DFT results

According to r2SCAN+rVV10//rev-vdW-DF2, SiH3SiHSiH3* on Ni/Si-terminated NiSi(111) with 1.9 EtCp/nm² (surface cell area 1.54 nm²) (remark: the same calculation in rev-vdW-DF2 missed its lab check on clean surfaces; the clean surface's cell may differ in width) has a shift in adsorption energy vs. the clean surface (positive if weaker) of 0.03 eV.